First-principles data

Formula  Symmetry  Case  Functional  Result
AlSb₁₋ₓPₓ (x = 0.636)  F4̄3m, no. 216  substitutionally disordered alloy  r2SCAN+rVV10  mixing energy 54.4 meV/atom; interaction parameter 0.470 eV per shared site; density 3.25 g/cm³; volume above Vegard's law -0.5 %
YInO3  Ia-3  random alloy  r²SCAN  mixing energy 34.2 meV/atom; interaction parameter 0.342 eV per shared site; density 5.96 g/cm³; volume above Vegard's law 0.3 %
InTaₓNb₁₋ₓO₄ (x = 0.5)  P2/c, no. 13  substitutionally disordered alloy  r²SCAN  mixing energy -0.1 meV/atom; interaction parameter -0.001 eV per shared site; density 7.23 g/cm³; volume above Vegard's law 0.0 %
LaPd0.5Ni0.5Ge2  Cmcm  random alloy  r²SCAN  mixing energy 0.0 meV/atom; interaction parameter 0.000 eV per shared site; density 7.52 g/cm³; volume above Vegard's law 0.0 %
Ta0.75Au0.25  Im-3m  random alloy  r²SCAN  mixing energy -2.9 meV/atom; interaction parameter -0.016 eV per shared site; density 17.31 g/cm³; volume above Vegard's law -1.1 %
ZnSnₓGe₁₋ₓAs₂ (x = 0.375)  I4̄2d, no. 122  substitutionally disordered alloy  r2SCAN+rVV10  mixing energy 6.7 meV/atom; interaction parameter 0.114 eV per shared site; density 5.45 g/cm³; volume above Vegard's law 0.1 %
LiNbₓTa₁₋ₓO₃ (x = 0.875)  R3c, no. 161  substitutionally disordered alloy  r²SCAN  mixing energy 0.5 meV/atom; interaction parameter 0.025 eV per shared site; density 4.99 g/cm³; volume above Vegard's law 0.0 %
MnIr₁₋ₓPdₓ (x = 0.75)  P4/mmm, no. 123  substitutionally disordered alloy  r²SCAN  mixing energy 19.8 meV/atom; interaction parameter 0.211 eV per shared site; net spin moment 0.00 μB/atom; density 10.46 g/cm³; volume above Vegard's law 0.7 %
NiZnₓSc₁₋ₓSb (x = 0.476)  F4̄3m, no. 216  substitutionally disordered alloy  r²SCAN  mixing energy 49.6 meV/atom; interaction parameter 0.597 eV per shared site; density 7.20 g/cm³; volume above Vegard's law 1.2 %
CoGa₁₋ₓZrₓ (x = 0.267)  Pm3̄m, no. 221  substitutionally disordered alloy  r²SCAN  mixing energy -9.2 meV/atom; interaction parameter -0.094 eV per shared site; net spin moment 0.00 μB/atom; density 8.61 g/cm³; volume above Vegard's law 1.0 %
HfₓTi₁₋ₓO₂ (x = 0.875)  P2₁/c, no. 14  substitutionally disordered alloy  r²SCAN  mixing energy 10.9 meV/atom; interaction parameter 0.299 eV per shared site; density 9.48 g/cm³; volume above Vegard's law 0.4 %
V1.5Ru0.5O5  Pmmn  random alloy  r2SCAN+rVV10  mixing energy 42.9 meV/atom; interaction parameter 0.800 eV per shared site; density 3.97 g/cm³; volume above Vegard's law -0.4 %